{"formula": "fully CH3-functionalized Si(111), one CH3 per top-layer atom", "case": "N atom (in N2O; bonded to N, and to C of the surface) of reacted N2O (turned into CH3N2O (with CH3 from the slab, on Si)), coverage 0.87 per nm²", "xc": "r2SCAN on r2SCAN+rVV10 geometries", "remark": "other products may be lower; less sure, as electrons probably drifted into a level that the hole pulls down", "net Bader charge of the core-ionized nitrogen atom, core-hole charge included [e]": -0.74, "ΔN_Bader of the adsorbate (core-hole state minus ground state, overestimates charge transfer)": 0.84}
{"formula": "interstitial hydrogen in amorphous indium tungsten oxide (In:W = 14:1)", "case": "156-atom sample no. 4, Fermi level at the conduction band minimum, against ½H2", "xc": "HISS", "remark": "a learned potential made the glass; the activation energy is too high, to judge by measurements on In-Ga-Zn oxides", "sum of the lowest formation energy and the long-range migration barrier, charge +1 [eV]": 0.00}
{"formula": "a-InZnO (In:Zn = 2:1)", "case": "Zn atom (bonded to 4 O; 3.09 Å from the defect) at an O vacancy holding one H (charge +1; as H on metal; the missing O was bonded to 3 In; nearest metals In at 2.1 Å, In at 2.2 Å, In at 2.5 Å, Zn at 3.1 Å and Zn at 3.1 Å)", "xc": "r2SCAN", "remark": "such values missed their lab check; a learned potential made the glass", "electric quadrupole interaction constant C_Q(⁶⁷Zn) [MHz]": 26.0, "EFG tensor asymmetry": 0.32}
{"formula": "wurtzite AlN", "sg": "P63mc", "case": "Hf on Al's site next to Zr on Al's site, charge +1, spin 1/2, about C1 symmetry, nucleus: Zr with 4 N at 2.04 to 2.10 Å, part of the defect and with the most spin", "xc": "HSE06", "remark": "hardly checked against measurements for such a metal; much of the isotropic part may be the PAW potential's error; the isotropic part is numerically unsure by about 3 MHz; the orbital term is left out, and may be large; the isotropic part lacks core polarization", "a_iso(⁹¹Zr) [MHz]": -15.0}
{"formula": "4H-SiC(000-1) slab whose top C atoms each carry one F", "case": "etch step F(g) → F (on its neighbour Si), with the surface's C-Si parted (the first reaction of F• near the C-Si back bond of (*Si)3CF), 0.98 nm² cell", "xc": "HSE06-D3(BJ)//r2SCAN+rVV10 with a CCSD(T) cluster correction", "remark": "not checked against measurements; on the hexagonally stacked one of this polytype's two terraces", "adsorption energy before reaction (negative if bound) [eV]": -0.01}
{"formula": "reaction Cu(P(CH3)3)(acac)* → Cu(CH3C(O)CHC(CH2)O)(P(CH3)3)* + H* on Al-terminated θ-CuAl2(001) precovered with 1.6 acac per nm²", "case": "1.83 nm² cell, acac: acetylacetonate", "xc": "harmonic transition-state theory on optB88-vdW//rev-vdW-DF2", "remark": "the same calculation in rev-vdW-DF2 missed its lab check on clean surfaces' barriers; the surface itself rearranges; any barrier to entering the layer is left out; may be too fast, as any rise to the separated fragments isn't counted", "log10(reaction probability per collision from the gas) at 300 °C, site blocking by the layer ignored": 0.0}
{"formula": "c-BN", "case": "Vac_B-mediated Hf_B diffusion, path: the lowest for long-range travel, charge -2", "xc": "r2SCAN", "remark": "not checked against measurements", "lowest principal value of the elastic dipole difference, saddle point minus orientation-averaged ground state (positive = expansive) [eV]": -23.5, "middle eigenvalue of ΔP = P_saddle − ⟨P_ground state⟩, with ⟨ ⟩ the average over orientations (positive for lattice expansion) [eV]": 5.9, "ΔP_max, largest principal elastic dipole of the transition state after subtracting the orientation-averaged ground-state dipole (positive for dilatation of the crystal) [eV]": 26.1}
{"formula": "aqueous cleavage of the Sn-O bond of Sn(CH3)(OH)2-OSn(OH)2CH3 (a cluster model of a tin-oxo resist) by oxalic acid", "case": "3 further explicit waters, etchant at 1 mol/L, a path on which the metal first binds the new group", "xc": "ωB97M-V/C-PCM//B3LYP-D4", "remark": "this method missed its lab check; includes the metal's uptake of water; the metal may hold too few waters; forms with a further bridge, which can be much lower, were left out", "Gibbs energy change ΔG for forming the prereaction complex from the separated reactants at 25 °C [kJ/mol]": -32.0, "relative Gibbs energy of TS1 (Sn-O formation, 25 °C, separated reactants taken as zero) [kJ/mol]": -8.2, "free energy of intermediate 1 (bond not yet cleaved, new ligand other than water bound to the metal) at 25 °C with respect to the separated reactants [kJ/mol]": -45.8, "G_rel of intermediate 2 after coordination of a new non-water ligand to the metal and before bond cleavage (25 °C, reference: separated reactants) [kJ/mol]": -93.5, "relative Gibbs energy of TS3 (Sn-O scission, 25 °C, separated reactants = 0) [kJ/mol]": -57.6, "free energy of the product complex with respect to the isolated reactants at 25 °C [kJ/mol]": -76.9}
{"formula": "amorphous In-Zn oxide (In:Zn = 1:5)", "case": "O atom (bonded to 1 In and 4 Zn; 3.63 Å from the defect) at an O vacancy holding one H (charge +1; as H on metal; the missing O was bonded to 2 In and 2 Zn; nearest metals Zn at 1.9 Å, In at 2.2 Å, In at 2.4 Å, Zn at 2.7 Å and Zn at 3.6 Å)", "xc": "HSE06 on r2SCAN geometries", "remark": "such values missed their lab check; a learned potential made the glass; the sign means little, as η is near 1", "¹⁷O quadrupolar coupling constant C_Q [MHz]": 2.78}
{"formula": "bare Cu(110)", "case": "ordered monolayer of the amine C6H7N (R-NH2 → RNH2*, R = phenyl), 3.72 molecules per nm², 1 per cell", "xc": "BEEF-vdW on rev-vdW-DF2 geometries", "remark": "this kind of calculation missed its lab check; such changes were mostly too negative; a thicker slab binds a little more weakly", "work-function modification Δϕ due to the coating [eV]": -1.52}
{"formula": "Zn(C2H5)F(ads) on Pt(111)", "xc": "optB88-vdW//rev-vdW-DF2", "remark": "the same calculation in rev-vdW-DF2 missed its lab check", "ΔE_ads (negative for stable adsorption) [eV]": -1.23, "ΔE_f [Zn(s), CH4(g), HF(g), H2(g) reference] [eV]": 0.46}
{"formula": "[In(C5H8NO2)(H2O)4]2+ (solvent: water)", "case": "octahedral, singlet, ligand bound by 1 amine N and 1 carboxyl O; ligand, in any protonation state: L-prolinate", "xc": "B3LYP-D4/C-PCM with no outer waters", "maximum harmonic vibrational wavenumber [cm^-1]": 3800}
{"formula": "additional magnesium atom in the amorphous TiN matrix", "case": "relaxed from the largest voids, mean over sites", "xc": "RPBE on r2SCAN geometries", "remark": "not checked against measurements; a learned potential made the glass; an estimate, as the glass settled further at some sites", "formation energy in the Mg-rich limit (bulk Mg reference) [eV]": 0.36}
{"formula": "polar o-Hf0.5Zr0.5O2 co-doped on the cation sublattice with Sr (6.25%) and Nb (12.5%)", "case": "stress-free, one quasi-random Hf13Zr13Nb4Sr2O64 cell", "xc": "LDA", "remark": "not checked against measurements", "K_VRH [GPa]": 217, "polycrystalline shear modulus in the Hill approximation [GPa]": 99}
{"formula": "amorphous Ga2O3", "case": "Ga atom (bonded to 4 O; 3.12 Å from the defect) at interstitial H (charge -1; as a hydroxyl; nearest metals Ga at 2.5 Å, Ga at 2.6 Å, Ga at 3.1 Å, Ga at 3.1 Å and Ga at 3.2 Å)", "xc": "HSE06 on r2SCAN geometries", "remark": "such values missed their lab check; a learned potential made the glass; metals trap two of the electrons; includes a lasting rearrangement of the glass", "⁷¹Ga quadrupole coupling C_Q (eQV_zz/h) [MHz]": -20.7}
{"formula": "BAs (F-43m) with 3.12% of the B atoms replaced by Si (1.1×10²¹ cm⁻³)", "case": "periodic array of neutral dopants, at the undoped r2SCAN lattice, no spin-orbit coupling", "xc": "r2SCAN", "remark": "not checked against measurements", "band velocity at the Fermi surface normalized to the undoped band's (corrected for the dopant array's band folding)": 0.98, "fraction of spectral weight remaining in the unfolded band at the Fermi surface (FS) [%]": 96, "relative Si weight in the band's Fermi-surface states [%]": 4.7, "projection of the pristine host band onto the atom the dopant replaces, at the Fermi surface [%]": 1.4}
{"formula": "a single Al adatom on Ru(0001) under 3% of biaxial compression", "xc": "r2SCAN+rVV10", "remark": "this method missed its lab check on metal adatoms", "adsorption energy referenced to the isolated gas-phase atom (negative if bound) [eV]": -4.219}
{"formula": "Li diffusion along the Σ11 (113)[1-10] symmetric tilt grain boundary in fcc Rh", "xc": "RPBE", "remark": "the same calculation in r2SCAN missed its lab check", "energy change on segregation from the lowest-energy site in bulk Rh (negative if energetically favourable) [eV]": -0.13}
{"formula": "H atom adsorbed on Mo(321) at a Cl precoverage of 7.2 nm⁻²", "case": "1.11 nm² cell", "xc": "rev-vdW-DF2", "shortest H-Mo distance (adsorbate H, surface Mo) [Å]": 1.91}
{"formula": "polar orthorhombic (Pca21) ZrO2 with Al on 3.12% of the cation sites and H on 1.56% of the anion sites", "case": "stress-free, one quasi-random Zr31AlO63H cell, uniform polarization reversal through the tetragonal structure", "xc": "r2SCAN", "remark": "not checked against measurements", "energy barrier for polarization reversal [meV per formula unit]": 34.9, "energy difference between the reversed and initial states at fixed dopant positions [meV per formula unit]": 14.0, "P_s = ΔP/2 along the c axis [μC/cm2]": 48.8}
{"formula": "Ta2N", "sg": "P-31m", "case": "dissolved Na, rich limits set by the pure elements or spontaneous vacancies, ignoring other compounds", "xc": "RPBE on r2SCAN geometries", "remark": "not checked against measurements", "activation energy for interstitial diffusion at equilibrium under Ta-rich conditions, referenced to the most stable site [eV]": 7.01, "activation energy for interstitial diffusion at equilibrium under N-rich conditions, referenced to the most stable site [eV]": 8.19}
{"formula": "amorphous InGaZnO4 surface with 6.9 OH groups per nm²", "case": "band of the symmetric Si-Cl stretch of Cl bonded to Si (mixed with the Si-Si stretch of Si bonded to three Cl and Si; the highest in wavenumber of 3 such; one mode per cell) at the reacting site after the step O-H* + Si2Cl6 → O-Si(SiCl3)Cl2* + HCl (SiCl3 = trichlorosilyl), 1.2 nm² cell", "xc": "r2SCAN+rVV10", "remark": "not checked against measurements; one small patch, and a learned potential made the glass; the product may have lower forms", "absolute IR intensity A per cell (E-field perpendicular to the surface) [km/mol]": 8.5}
{"formula": "Hf", "sg": "P63/mmc", "case": "In migration by the vacancy mechanism, on Hf's site, paired with a vacancy of Hf", "xc": "r2SCAN", "In magnetic moment in the lowest-energy configuration [Bohr magnetons]": 0, "relaxation volume Ω_rel of the lowest-energy state [Å^3]": -9.2, "d_min(In-Hf) in the lowest-energy configuration [Å]": 3.10}
{"formula": "Ge(111) surface covered with adsorbed chlorine", "case": "reaction GeCl2(g) + Cl* → GeCl3* (insertion in a surface bond) at a surface Ge atom, 1.25 nm² cell", "xc": "transition-state theory on r2SCAN+rVV10", "remark": "not checked against measurements", "log₁₀ of the rate of crossing the barrier from the gas, per free site, in s⁻¹, at p = 1 Torr and T = 300 °C": -5.1, "log₁₀ of the rate of crossing the barrier from the gas, per free site, in s⁻¹, at p = 1 Torr and T = 400 °C": -4.3, "log₁₀ of the rate of crossing the barrier from the gas, per free site, in s⁻¹, at p = 1 Torr and T = 500 °C": -3.6, "common logarithm of the rate constant in s⁻¹ for the adsorbed reactant to cross the barrier at 300 °C": 3.5, "common logarithm of the rate constant in s⁻¹ for the adsorbed reactant to cross the barrier at 400 °C": 4.6, "common logarithm of the rate constant in s⁻¹ for the adsorbed reactant to cross the barrier at 500 °C": 5.5}